r²SCAN run on rhombohedral Sc4Ru2GaSn (R-3m, No. 166) finished: product of resistivity and electron mean free path along the least favourable axis = 16.7 ×10⁻¹⁶ Ω m²